First-principles data

Compound & System & Method & Remark & Result \\
\hline
amorphous silicon boron oxynitride (B/(Si+B) = 0.15, N/(N+O) = 0.5) & - & r2SCAN+rVV10 & a learned potential made the glass & harmonic specific heat at 500 K 0.991 J g⁻¹ K⁻¹; harmonic specific heat at 600 K 1.07 J g⁻¹ K⁻¹ \\
amorphous As12Te50Se38 & - & r2SCAN+rVV10 & a learned potential made the glass; this method failed its lab check; its conductivities tend to be low & thermal conductivity at 300 K from Allen-Feldman theory 0.136 W/mK; thermal diffusivity coefficient at 300 K 0.112 mm²/s \\
amorphous Ge$_{0.44}$As$_{0.26}$Te$_{0.1}$Se$_{0.2}$ & - & r2SCAN+rVV10 & a learned potential made the glass; this method failed its lab check; its conductivities tend to be low & Allen–Feldman κ at 100 K 0.175 W/mK; Allen–Feldman κ at 150 K 0.188 W/mK; Allen–Feldman κ at 200 K 0.193 W/mK; Allen–Feldman κ at 250 K 0.195 W/mK; Allen–Feldman κ at 400 K 0.198 W/mK; Allen–Feldman κ at 500 K 0.199 W/mK \\
amorphous Ge$_{0.09}$Si$_{0.12}$Te$_{0.6}$Se$_{0.19}$ & - & r2SCAN & a learned potential made the glass & ε(0) 19.641 \\
amorphous Ta$_{0.51}$Nb$_{0.4}$Bi$_{0.09}$O$_{2.41}$ & - & r2SCAN & a learned potential made the glass & ε(0) 19.915 \\
amorphous Fe$_{0.81}$B$_{0.1}$P$_{0.09}$ & - & r2SCAN & a learned potential made the glass & harmonic specific heat at 100 K 0.241 J g⁻¹ K⁻¹; harmonic specific heat at 150 K 0.337 J g⁻¹ K⁻¹; harmonic specific heat at 200 K 0.392 J g⁻¹ K⁻¹; harmonic specific heat at 250 K 0.425 J g⁻¹ K⁻¹; harmonic specific heat at 300 K 0.446 J g⁻¹ K⁻¹; harmonic specific heat at 400 K 0.470 J g⁻¹ K⁻¹ \\
amorphous Ge36Sb32Te32 & - & r2SCAN+rVV10 & a learned potential made the glass & mass density 5.685 g/cm^3; Young's modulus E 33.382 GPa; average coordination number Z 3.113; mean bond length 2.715 angstrom; formation energy 0.094 eV atom⁻¹ \\
amorphous O-Zr-Al (18.2 at.% Zr and 18.2 at.% Al, balance O) & S at the O position, avg. over sites & HSE06 & this method failed its lab check; a learned potential made the glass; the carrier often lies away from the defect & acceptor ionization energy (0/-) 4.59 eV; (0/-) thermodynamic transition level below the conduction band edge 0.68 eV \\